Computed values

The Se_Br defect (next to 2 Ca and 1 Mn) in a sheet of Ca₂MnBr₆ (1 out of 18) was studied in HSE06, where its CBM depth below vacuum equals 5.67 eV.

Within HISS, the (101̄0) surface plane of trigonal CaZnO₂ (P3₁21) (15.7 Å thick film) is found to have a CBM depth below vacuum of 1.64 eV.